Simulation summary

compound; case; method; remark; result
bare TiN(100); "reaction MoCl5 → MoCl4* + Cl* at a full inhibitor layer of benzaldehyde (bound by benzaldehyde → benzaldehyde*; 2.2 per nm²), less one molecule per cell,, 1.78 nm² cell"; r2SCAN+rVV10; "not checked against measurements; its electronic state is in doubt; other bonds change too; the inhibitors move aside, over an unknown barrier"; reaction energy from the separated reactants to the adsorbed products -5.70 eV
clean (111) facet of Cu; "reaction RuCpEt(CO)2 → Ru(C5H5)Et(CO)* + CO* (RuCpEt(CO)2 = dicarbonyl(cyclopentadienyl)(ethyl)ruthenium) at a full inhibitor layer of butanethiol (bound by BuSH → C4H9S* + ½ H2; 6.1 per nm²), less one molecule per cell,, 1.48 nm² periodic slab model"; r2SCAN+rVV10; -; "Ru–C distance between the reacting atoms in the transition state 2.81 Å; C–Cu distance between the reacting atoms in the transition state 3.29 Å"
amorphous HfO2 with 6.7 OH per nm²; "reaction O-H* + HfCpCl3 → O-HfCl3* + CpH (HfCpCl3 = trichloro(cyclopentadienyl)hafnium) at a full inhibitor layer of acetic acid (bound by AcOH + OH* → C2H3O2* + H2O; 6.7 per nm²), less one molecule per cell,, 1.19 nm² cell"; HSE06-D3(BJ)//r2SCAN+rVV10; "not checked against measurements; a surface atom is drawn up, over an unknown barrier; one patch of a glass that a learned potential made"; "reaction energy from the separated reactants to the adsorbed products -0.60 eV; ΔE_r for non-interacting reactants going to non-interacting products -0.17 eV"
amorphous SiO₂ surface with an OH density of 4.1 nm⁻²; "TiI4 adsorbed on a full inhibitor layer of (dimethylamino)trimethylsilane (bound by SiMe3(NMe2) + H* → SiC3H9* + C2H7N; 2.8 per nm²), less one molecule per cell,, A = 1.45 nm², P = 10 Pa"; transition-state theory on optB88-vdW//r2SCAN+rVV10; "not checked against measurements; one patch of a glass that a learned potential made; the slab has a lower form; with estimated vibrations"; log10(θ) at adsorption-desorption equilibrium for the intact molecule, 400 °C, reactions ignored -8.7
clean (0001) facet of Ru; "tetrakis(dimethylamido)hafnium adsorbed on a full inhibitor layer of diethyl disulfide (bound by Et2S2 → 2 C2H5S*; 2.5 per nm²), less one molecule per cell,, 1.57 nm² periodic slab model"; transition-state theory on rev-vdW-DF2//r2SCAN+rVV10; "not checked against measurements; with estimated vibrations"; log10 k_des (k_des in s⁻¹) for desorption of the intact molecule at 150 °C 12.3
bare W(110); "reaction [C4H9S]* + Hf(MeCp)2Me(OMe) → Me* + [C4H9S]Hf(MeCp)2(OMe) (Hf(MeCp)2Me(OMe) = methoxo(methyl)bis(methylcyclopentadienyl)hafnium) at a full inhibitor layer of butanethiol (bound by BuSH → C4H9S* + ½ H2; 6.1 per nm²), less one molecule per cell,, 1.48 nm² cell"; rev-vdW-DF2//r2SCAN+rVV10; "not checked against measurements; from a constrained structure, not a true saddle; the reference layer relaxed to a lower form"; "E_TS relative to the separated reactants 4.93 eV; E_TS − E_IS, with the adsorbed state as initial state (IS) 5.57 eV"
non-crystalline RuO₂ skin on Ru(0001) carrying 3.8 OH groups per nm² (native oxide of ruthenium, modelled); reaction O-H* + Ru(chd)(CO)3 → O-Ru(CO)3(chd·H)* (Ru(chd)(CO)3 = tricarbonyl(1,3-cyclohexadiene)ruthenium), 1.57 nm² periodic slab model; RPBE//r2SCAN+rVV10; "r2SCAN+rVV10 missed its lab check on barriers; a lower, reacted state exists; its electronic state is in doubt; one patch of a glass that a learned potential made; other bonds change too"; E_TS − E_IS, with the adsorbed state as initial state (IS) 1.66 eV